Computed values

According to PBEsol+DMFT, CoMn₇ (Fm-3m, No. 225) has a largest persistent d-electron local moment in the paramagnet of 0.628 Bohr magnetons, a maximum equal-time d-shell moment of 2.108 Bohr magnetons and a quasiparticle mass enhancement of 1.761.
According to PBEsol+DMFT, Hf₂TiInC (P4/mmm, No. 123) has a largest persistent d-electron local moment in the paramagnet of 0.312 Bohr magnetons, a maximum equal-time d-shell moment of 1.609 Bohr magnetons and a quasiparticle mass enhancement of 1.220.
According to PBEsol+DMFT, TiTa3Nb2N6 (R32) has a largest persistent d-electron local moment in the paramagnet of 0.074 Bohr magnetons, a maximum equal-time d-shell moment of 1.580 Bohr magnetons and a quasiparticle mass enhancement of 1.067.
At the PBEsol+DMFT level, NbW (Cmmm, No. 65) shows a largest persistent d-electron local moment in the paramagnet of 0.059 Bohr magnetons, a maximum equal-time d-shell moment of 1.711 Bohr magnetons and a quasiparticle mass enhancement of 1.047.
According to PBEsol+DMFT, Nb3Ru6MnFe2 (Immm) has a largest persistent d-electron local moment in the paramagnet of 3.795 Bohr magnetons and a maximum equal-time d-shell moment of 3.926 Bohr magnetons.
At the PBEsol+DMFT level, Sc₂Co₃Ga (R-3m, No. 166) (-0.5% uniaxial strain along [1-100]) shows a largest persistent d-electron local moment in the paramagnet of 0.290 Bohr magnetons, a maximum equal-time d-shell moment of 1.451 Bohr magnetons and a quasiparticle mass enhancement of 1.418.
According to PBEsol+DMFT, MgV₂I₆ (C2/m, No. 12) has a largest persistent d-electron local moment in the paramagnet of 3.023 Bohr magnetons and a maximum equal-time d-shell moment of 3.115 Bohr magnetons.
According to PBEsol+DMFT, Hf₂NbN₃ (Immm, No. 71) has a largest persistent d-electron local moment in the paramagnet of 0.122 Bohr magnetons, a maximum equal-time d-shell moment of 1.611 Bohr magnetons and a quasiparticle mass enhancement of 1.084.
At the PBEsol+DMFT level, Ni₆SnSb (P-6m2, No. 187) shows a largest persistent d-electron local moment in the paramagnet of 0.089 Bohr magnetons, a maximum equal-time d-shell moment of 0.981 Bohr magnetons and a quasiparticle mass enhancement of 1.500.
According to PBEsol+DMFT, VPdNi2Ge2 (P4mm) has a largest persistent d-electron local moment in the paramagnet of 1.006 Bohr magnetons, a maximum equal-time d-shell moment of 2.169 Bohr magnetons and a quasiparticle mass enhancement of 1.627.
According to PBEsol+DMFT, PdBr4 (I41md) has a largest persistent d-electron local moment in the paramagnet of 0.064 Bohr magnetons, a maximum equal-time d-shell moment of 0.974 Bohr magnetons and a quasiparticle mass enhancement of 1.019.
At the PBEsol+DMFT level, CaMo2O5 (P21/m) shows a largest persistent d-electron local moment in the paramagnet of 0.141 Bohr magnetons, a maximum equal-time d-shell moment of 1.608 Bohr magnetons and a quasiparticle mass enhancement of 1.103.